Crystal  Space group  Functional  Result
NiP  Cmcm, orthorhombic  HSE06  electronic DOS in a window of about ±0.2 eV centered on the Fermi energy 0.285 states/eV per atom; average v_F 8.481 10⁵ m/s
CdLi4N2  R-3m, rhombohedral  SevenNet-0 (machine-learned potential)  volume per atom 11.5 Å^3/atom
RhZnSn  F-43m  PET-OMAD-S (machine-learned potential)  Hill shear modulus 18.76 GPa; aggregate Young's modulus Y (VRH) 53.27 GPa; elastic constant C11 132.4 GPa; elastic constant C12 99.42 GPa; elastic constant C44 20.47 GPa; ν_H 0.420
ordered Cs0.75Rb0.25CN  Fmm2, orthorhombic  N12  volume per atom 30.3 Å^3/atom